Computed values

With HSE06, we obtain for the (100) surface of AgHg2AlSe4 (I-42m) (9.0 Å film) a computed band-gap energy of 2.03 eV.
Calculations on Ni$_2$NdB$_2$C (I4/mmm) with PBEsol yield a N(E) within ~0.4 eV of E$_F$ of 1.273 states/eV per atom, a spin polarization near the Fermi level of 71.04 % and a largest atomic spin magnetic moment of 2.944 μ_B.
With r2SCAN+rVV10, we obtain for Ba3SrRh4Co4Sn8 (I4mm) an E$_{form}$ of -0.35 eV/atom.
Calculations on ordered LaZnSi$_{0.25}$Ge$_{0.75}$ (C2) with r2SCAN yield a bulk modulus B of 75 GPa.
With PBEsol+DMFT, we obtain for CuNiTi$_4$ (P4/mmm) a largest paramagnetic-state d-shell local moment at long times of 0.101 μ_B, a largest instantaneous d-electron local moment of 1.674 μ_B and a quasiparticle mass renormalization of 1.222.
Calculations on the (11-20) surface of V2CS (R-3m) (7.6 Å film) with PBEsol yield a N(E) within ~0.2 eV of E$_F$ of 0.904 states/eV per atom.
Calculations on a Sn substitutional on Sb (SnSb) in Pd$_3$Ca$_2$Sb (P6$_3$/mmc) (substituted fraction x = 1/6) with AM05 (remark: doubtful: it includes the strain energy of another functional's geometry) yield a substitutional energy of 0.26 eV.
Calculations on a neutral Ga-on-Sb antisite in Ga3AlP3Sb (Pmm2) (32-atom cell, from the pure elements) with optPBE-vdW (remark: doubtful: it includes the strain energy of another functional's geometry) yield an E$_{form}$ of 0.33 eV.
Calculations on a Rh substitutional on Ta (RhTa) in M-type TaGdO$_4$ (substituted fraction x = 1/4) with PBEsol yield a substitutional energy of 9.40 eV.
With PBEsol, we obtain for GaVO$_2$ (R-3m) a lowest optical phonon frequency at Γ (imaginary shown as negative) of 85.01 1/cm.
With r2SCAN+rVV10, we obtain for a V$_8$N(100) slab (P4$_2$/mnm) (12.9 Å thin film) a specific surface energy of 3.22 J/m².
With r2SCAN+D3(BJ), we obtain for the neutral Ta vacancy (VTa) in Sn$_2$TaS$_2$Se$_4$ (P3m1) (36-atom simulation cell) a N(E) within ~0.4 eV of E$_F$ of 0.214 states/eV per atom.
With rVV10, we obtain for a 2D form of Mo$_2$WS$_6$ (Cm) (2 ML) (remark: doubtful) an IP of 5.60 eV.
Calculations on the neutral Sn vacancy (VSn) in Sn$_3$RhIr$_2$Mg$_3$ (P-62m) (pure-element reservoirs, 27-atom supercell) with optB88-vdW (remark: doubtful: it includes the strain energy of another functional's geometry) yield an E$_{form}$ of 1.33 eV.
With r2SCAN+rVV10, we obtain for SrYAgSSe2 (Cmcm) a harmonic average of the effective mass of holes over crystal directions of 0.449 m₀.
With MS1, we obtain for Zr$_2$PbBaO$_6$ (Fm-3m) an average electron effective mass of 0.37 m₀.
Calculations on V3Te (Pm-3n) with SCAN (remark: doubtful: it includes the strain energy of another functional's geometry) yield an E$_{form}$ of -0.23 eV/atom.
With BLYP, we obtain for a Sn$_6$V$_6$La(10-11) slab (P6/mmm) (4.2 Å thin film) a vacuum work function of 3.78 eV.
With PBEsol, we obtain for WRbCl$_6$ (R-3m) a bulk modulus B of 11 GPa.
With r2SCAN, we obtain for a Zn$_7$Ta$_6$(10-11) slab (R-3m) (8.5 Å thin film) a vacuum work function of 4.13 eV.
With PBEsol, we obtain for the (11-20) surface of SmTlS2 (R-3m) (6.1 Å film) a net spin moment of 1.32 μB/atom.
With HSE06, we obtain for the neutral Sb vacancy (VSb) in Ga$_3$Ti$_7$Hf$_3$Sb$_3$ (P-62m) (pure-element reservoirs, 32-atom supercell) (remark: doubtful: it includes the strain energy of another functional's geometry) an E$_{form}$ of 4.29 eV.
With LDA, we obtain for Ir$_3$Zr$_2$Mg (P4/mmm) a N(E) within ~0.4 eV of E$_F$ of 0.529 states/eV per atom.
Calculations on V substituting for Ge in stannite Cu2HgGeS4 (I-42m) (1 in 4) with r2SCAN yield an a of 5.511 Å, a cell parameter along the c axis of 10.47 Å, an average of the 4 shortest interatomic distances from the doping site of 2.240 Å and a lattice volume change on a per-atom basis of -0.128 %.
Calculations on a P substitutional on As (PAs) in Pd$_7$MgAs$_2$Te$_2$ (I4/mmm) (substituted fraction x = 1/4) with PBEsol yield a N(E) within ~0.4 eV of E$_F$ of 0.398 states/eV per atom.
With optB88-vdW, we obtain for a Co substitutional on Ni (CoNi) in IrNiCuS$_4$ (Imma) (substituted fraction x = 1/4) a N(E) within ~0.4 eV of E$_F$ of 0.512 states/eV per atom.
Calculations on La12AsPS10 (C2/m) with r2SCAN yield a V/N of 26.0 Å3/atom.
Calculations on a Br substitutional on I (BrI) (2-fold site) in PoI$_4$ (P-1) (substituted fraction x = 1/24) with HLE16 yield a computed largest energy gap near the Fermi level of 1.740 eV and a computed energy separation between the highest filled and lowest empty states of 1.740 eV.
Calculations on an In substitutional on Pd (InPd) (next to 4 Al and 8 Pd) in AlPd$_6$Ta (P4/mmm) (substituted fraction x = 1/24) with rev-vdW-DF2 (remark: doubtful: it includes the strain energy of another functional's geometry) yield a substitutional energy of 1.09 eV.
With r2SCAN+D3(BJ)+SOC, we obtain for a Na substitutional on Hf (NaHf) in SnZrHf (P31m) (substituted fraction x = 1/9) a N(E) within ~0.4 eV of E$_F$ of 0.625 states/eV per atom.
With r2SCAN+SOC, we obtain for the (110) surface of Ba2SrMg (P4/mmm) (15.3 Å film) a N(E) within ~0.2 eV of E$_F$ of 1.294 states/eV per atom.
Measurements on ZnS (P63mc) find a band gap of 3.91 eV (2H, 2 K, gap at Gamma). Calculations on hexagonal ZnS with MS-B86bl yield a computed largest energy gap near the Fermi level of 2.643 eV and a computed energy separation between the highest filled and lowest empty states of 2.643 eV.